Crystal & Symmetry & Case & Method & Remark & Result \\
\hline
SnCsTe2S & P-1 & Cl replacing S, 1 out of 6 & LDA & - & theoretical gap between filled and empty levels 0.000 eV \\
Ge4Si & I41/amd & neutral Si vacancy, 50-atom cell & LDA & - & theoretical gap between filled and empty levels 0.000 eV \\
cesium lithium thallium chloride (Cs2LiTlCl6) & Fm-3m & - & DD-PBE0 & - & theoretical gap between filled and empty levels 3.842 eV \\
stannite SnFeCu2S4 & - & Mn replacing Cu, 1 out of 8 & r2SCAN+rVV10 & not the ground state & theoretical gap between filled and empty levels 0.000 eV \\
gallium aluminum antimonide (GaAlSb2) & R3m & neutral Cu in an interstitial position, cell size N_atoms = 32 & r2SCAN+SOC & - & theoretical gap between filled and empty levels 0.000 eV \\
gallium aluminum antimonide (Ga7AlSb8) & Cm & Cd replacing Ga (site 5 of 7), 1 out of 21 & MS-PBEl & - & theoretical gap between filled and empty levels 0.000 eV \\
SrGeN2 & P21/c & neutral Ge vacancy, 32-atom cell & LDA & - & theoretical gap between filled and empty levels 0.000 eV \\
double perovskite Ca3TeO6 & - & P replacing O (site 2 of 3), 1 out of 24 & DD-r2SCANH & - & theoretical gap between filled and empty levels 3.108 eV; net spin moment of the cell 1 μB; largest spin moment on one atom 0.476 μB \\
Bi2O2Se & I4/mmm & Ru replacing Bi, with 10% ruthenium & LDA & - & theoretical gap between filled and empty levels 0.000 eV \\
VS2N3Cl2 & P-1 & P replacing N (next to 1 S and 1 V), with 8.33% phosphorus & LDA & - & theoretical gap between filled and empty levels 0.015 eV \\
Sn2GeSi11 & Cm & - & GFN1-xTB (tight binding) & - & theoretical gap between filled and empty levels 0.048 eV \\
indium gallium aluminum nitride (InGa4Al2N7) & Cm & neutral vacant N site (site 3 of 7), cell size N_atoms = 42 & HSE & - & theoretical gap between filled and empty levels 0.000 eV \\
indium oxide (InO) & I4/mmm & Pb replacing In, with 25% lead & BEEF-vdW & - & theoretical gap between filled and empty levels 0.000 eV \\
Ti4AlN3 & P63/mmc & Pb substituting for Al, 25% Pb & GGA-PBEsol & - & theoretical gap between filled and empty levels 0.000 eV \\
Sn3SeTe2 & P-3m1 & P replacing Se, 1 out of 4 & GGA-PBEsol & - & theoretical gap between filled and empty levels 0.000 eV \\
Al2Ga4AsSb5 & P1 & Sn replacing Ga (next to 4 Sb), 1 out of 12 & HSE & - & theoretical gap between filled and empty levels 0.000 eV \\